{"compound": "atomic helium (one atom) on freestanding 1L 1H-MoS₂ with one vacancy in the top S sublayer", "system": "in its physisorption well on the upper side", "method": "r2SCAN+rVV10", "height above the sheet's mid-plane [Å]": 3.95, "distance to the defect center projected onto the sheet plane [Å]": 0.01, "Bader charge on He [e]": -0.01, "nearest-neighbour He(guest)–Mo(sheet) separation [Å]": 4.32, "nearest-neighbour He(guest)–S(sheet) separation [Å]": 3.85, "maximum atomic displacement Δr_max within the membrane [Å]": 0.00}
{"compound": "gaseous TaCl3Br2⁺", "system": "doublet, rearranged, cation of: dibromotrichlorotantalum", "method": "ωB97X-D3(BJ)", "Hirshfeld charge on Ta [e]": 0.62, "least positive Hirshfeld partial charge among the chlorine atoms [e]": 0.00, "max. Hirshfeld charge on one Cl atom [e]": 0.05, "least positive Hirshfeld partial charge among the bromine atoms [e]": 0.14, "max. Hirshfeld charge on one Br atom [e]": 0.16, "net Hirshfeld spin population at the Ta site": 0.01}
{"compound": "a-SiC:H with 42 at.% H (modeled as Si₄₀C₄₄H₆₀)", "system": "reaction Si-CH3 + HCl → Si-Cl + CH4 of one molecule with one Si-CH3 bond, at one 1.89 Å bond picked as typical, with the attacked Si bonded to 4 C, and the leaving C to 3 H and 1 Si at angles of 111°, 111° and 112° to the bond", "method": "PBE0-D3(BJ) on r2SCAN+rVV10 geometries", "remark": "the same calculation in r2SCAN+rVV10 missed its lab check on reaction energies; the glass is a bond-switching model", "overall reaction energy from the separated molecule and glass to the reacted glass and gaseous by-product (negative if exothermic) [eV]": -1.25}
{"compound": "the aqueous cleavage of the Si-Si bond of SiH(OSiH3)2-SiH3 (a cluster model of silicon's native oxide) by OH⁻", "system": "3 further explicit waters, etchant at 1 mol/L, associative path", "method": "PBE0-D3(BJ)/SMD//B3LYP-D4", "remark": "this method missed its lab check; the change with temperature is unreliable; rough, as its top isn't a saddle", "log10 k (Eyring, per bond, k in s⁻¹, 80 °C, 1 M etchant)": 5.1}
{"compound": "oxygen-deficient, yttrium-doped ZrO₂ in the polar Pca21 structure (compensating vacancies on 3.12% of O sites, dopants on 12.5% of cation sites and filling adjacent cation layers one by one along the c axis)", "system": "stress-free, Zr28Y4O62 cell, single domain, axis 1 the long one and 3 along the polarization as counted from fluorite", "method": "HSE06 hybrid DFT", "remark": "not checked against measurements; the polar phase is strongly distorted; functionals disagree widely", "d33 [pm/V]": 2.0, "film piezoelectric modulus d33,f under substrate clamping, along c [pm/V]": 1.35}
{"compound": "elementary step *Al(N(CH₃)₂)F₂ → *Al(N(CH₃)₂)F + *F on IrAl(110) (Al/Ir-terminated)", "method": "r2SCAN+rVV10//rev-vdW-DF2", "remark": "this method puts whole depositions too far uphill", "ΔrE for separately adsorbed species [eV]": 0.87}
{"compound": "Si(110), with one H on each top Si atom", "system": "reaction PCl3 → PCl2* + Cl* (opening one of the surface's Si-Si bonds), 1.25 nm² cell", "method": "r2SCAN+rVV10", "remark": "this method missed its lab check on barriers", "ΔE‡ (from the adsorbed state) [eV]": 2.26, "transition-state level, with the zero of energy at the separated reactants [eV]": 1.96}
{"compound": "a regular Si-Si bond with added H near the interface of Si4O5N2 on Si(001)", "system": "1.0 Å into the Si from interface 1", "method": "TASK", "remark": "one site in one model; shallow levels aren't counted; the passivant doesn't stay bonded at the defect; the defect moves or rebonds away from this site", "stable charge state at the Si VBM [e]": 1, "equilibrium defect charge for the Fermi level at EC of Si [e]": 0.00}
{"compound": "oxygen interstitial defect in amorphous In-Ga-Zn oxide of metal composition In:Ga:Zn = 1:3:6", "system": "at a site where it rests at charge 0 as a peroxide ion, with O bonded to Ga at 1.94 Å, Ga at 1.97 Å, Zn at 2.35 Å, and O bonded to Zn at 2.06 Å, Zn at 2.32 Å, Zn at 2.49 Å, Fermi level at the conduction band minimum, against ½O2", "method": "DD-PBE0", "remark": "a learned potential made the glass; not checked against measurements, and a related check on crystals missed; one site in one model", "charged-state formation energy (q = 0) [eV]": 1.19, "charged-state formation energy (q = -2) [eV]": -2.55}
{"compound": "amorphous In-Ga-Zn oxide (In:Ga:Zn = 1:4:1)", "system": "Ga atom (bonded to 5 O; 3.58 Å from the defect) at interstitial H (charge -1; as H on metal; nearest metals Ga at 1.6 Å, Ga at 2.2 Å, Ga at 3.2 Å, Ga at 3.3 Å and In at 3.4 Å)", "method": "r2SCAN meta-GGA", "remark": "such values missed their lab check; a learned potential made the glass; usually not the lowest form at this charge; includes a lasting rearrangement of the glass", "⁷¹Ga quadrupole coupling constant (C_Q) [MHz]": -21.8, "asymmetry parameter η of the electric field gradient tensor": 0.28}
{"compound": "InGaZnO4", "space_group": "P2/m", "system": "Sn on In's site next to a vacancy of In, Ga and Zn ordered in rows, charge -1, spin 1/2, on the In site with 6 O at a mean 2.19 Å and the In site with 6 O at a mean 2.19 Å, about C1 symmetry, nucleus: In with 6 O at 2.14 to 2.22 Å, 5.07 Å from the atom with the most spin", "method": "HSE06 hybrid DFT", "remark": "the isotropic part lacks core polarization", "principal ¹¹⁵In hyperfine coupling constant of smallest magnitude [MHz]": -4.85, "principal ¹¹⁵In hyperfine coupling constant of intermediate magnitude [MHz]": -5.51, "A(¹¹⁵In) principal value (largest in magnitude) [MHz]": -5.68}
{"compound": "non-crystalline Si₃N₄ functionalized with NH₂ at 4.3 groups/nm² and NH at 4.3 groups/nm²", "system": "O atom (in C2F3O2; bonded to C, and to Si of the surface) of reacted CF3COOH (split into C2F3O2 (on Si) and H (on N)), coverage 0.86 per nm²", "method": "PBEsol ΔSCF on r2SCAN+rVV10 geometries", "remark": "its lab check passed, but had no case like this; one small patch, and a learned potential made the glass; the surface is metastable, as it has a lower form; other products may be lower", "O 1s BE (vs. E_vac of the adsorbate-free surface, one-point calibration to experiment) [eV]": 537.74}
{"compound": "an isolated pair of neutral O and Ar atoms", "system": "lowest electronic state found, spin-unrestricted", "method": "scalar-relativistic r2SCAN", "expectation value of the S² operator with the atoms 0.1 Å apart": 2.00, "expectation value of the S² operator with the atoms 0.125 Å apart": 2.00, "expectation value of the S² operator with the atoms 0.15 Å apart": 2.00, "expectation value of the S² operator with the atoms 0.2 Å apart": 2.00, "expectation value of the S² operator with the atoms 0.25 Å apart": 2.00, "expectation value of the S² operator with the atoms 0.3 Å apart": 2.00}
{"compound": "gaseous C2F3", "system": "name: trifluorovinyl radical", "method": "ωB97M-V//ωB97X-D3(BJ)", "remark": "not checked against measurements", "vertical ionization energy [eV]": 10.40, "vertical electron affinity EA_v [eV]": 1.63, "vertical detachment energy of the anion [eV]": 3.10}
{"compound": "the product complex of the gas-phase silylation ScCp3 + SiH4 → Sc(SiH3)Cp2 + CpH", "system": "singlet", "method": "ωB97X-D3(BJ)", "d(H–C) for the bond formed by the reaction [Å]": 1.10, "Mayer bond order of the H–C bond formed in the reaction": 0.90}
{"compound": "wurtzite GaN", "space_group": "P6₃mc", "system": "V_{Ga}-Fᵢ complex, charge +1, spin 3/2, about C3v symmetry, nucleus: Ga with 4 N at 1.93 to 1.94 Å, 1.93 Å from the atom with the most spin, mean of 3 alike", "method": "DD-PBE0 on HSE06 geometries", "remark": "a state with opposed spins is lower; the ground state is unsure; the isotropic part lacks core polarization", "A_iso(⁶⁹Ga) [MHz]": -32.0, "dipolar hyperfine coupling T(⁶⁹Ga) (A∥ = A_iso + 2T) [MHz]": 1.24}